DFT results

| Formula | Symmetry | Functional | Crystallographic density Dx [g/cc] | Mean nearest-neighbour distance [Å] | a [Å] | Lattice parameter c [Å] | Mean bond length between the V site and its 14 nearest neighbours [Å] |
|---|---|---|---|---|---|---|---|
| V₂W | No. 139 | r2SCAN | 11.24 | 2.629 | 3.046 | 9.096 | 2.808 |